compound & symmetry & case & theory & result \\
\hline
Ta$_{4}$Tl$_{2}$O$_{11}$ & C2/c, no. 15 & - & DFT (r2SCAN) & volume 12.7 Å³/atom \\
GdNdO$_{3}$ & Pna2$_{1}$, no. 33 & - & DFT (r2SCAN) & bulk modulus 142 GPa \\
GaTeBr & Pnma, no. 62 & - & HSE06+D3 & calculated band gap 2.93 eV \\
Sr3Ca2Ge2N6 & C2/c & (11-2) surface & DFT (r2SCAN) & surface energy 0.95 J/m2 \\
nickel nitrate (Ni(NO$_{3}$)$_{2}$) & Pa$\bar{3}$, no. 205 & temperature: 300 & r²SCAN+U & share of the heat-carrying phonons' scattering that is by four-phonon collisions at 300 K by the Boltzmann equation in r2SCAN+U 38.0 %; free path beyond which half of the heat is carried at 300 K by the Boltzmann equation in r2SCAN+U 8.6 nm \\
IrCaH$_{3}$ & Cmcm, no. 63 & - & DFT (r2SCAN) & volume 10.3 Å³/atom \\
scheelite-type strontium molybdate & I4$_{1}$/a, no. 88 & - & G0W0 with spin-orbit coupling & calculated band gap 6.22 eV \\
MgBe3Te4 & C2 & - & r²SCAN+rVV10 & formation energy -0.56 eV/atom \\
InDyI$_{3}$Br & P2$_{1}$/c, no. 14 & - & r²SCAN+rVV10 & shear modulus 6 GPa; Young's modulus 15.7 GPa \\
AlGeO3 & P21/c & - & hybrid DFT (HSE06) & net magnetic moment 0.00 μB/atom \\
TiScH$_{3}$ & P4/nmm, no. 129 & start: r²SCAN & G₀W₀@r²SCAN & lifetime of electrons at 2 eV by G0W0 3.7 fs; inelastic mean free path of electrons at 2 eV by G0W0 0.9 nm; lifetime of holes at 2 eV by G0W0 1.6 fs; inelastic mean free path of holes at 2 eV by G0W0 0.6 nm; inelastic mean free path of electrons at 5 eV by G0W0 0.3 nm \\
MgCdSi2As2P2 & P1 & - & DD-r²SCANH with spin-orbit coupling & excess of the least direct gap over the band gap by DD-r2SCANH 0.00 eV \\
SnGeSe$_{2}$ & Cm, no. 8 & temperature: 900, bands: hse06, carriers: holes, doping: 19 & strained cells' levels (r²SCAN, without spin-orbit coupling) & holes' deformation potential 3.4 eV \\
Ag$_{3}$Sr$_{6}$TlTe$_{14}$ & P6$_{3}$/mcm, no. 193 & - & r²SCAN+rVV10 & volume 32.1 Å³/atom \\
Zn$_{3}$Hg$_{2}$S$_{5}$ & Imm2, no. 44 & - & r²SCANh & formation energy -0.70 eV/atom \\
CsTaW$_{6}$SbO$_{26}$N & P1, no. 1 & - & r²SCAN+U & formation energy -2.06 eV/atom \\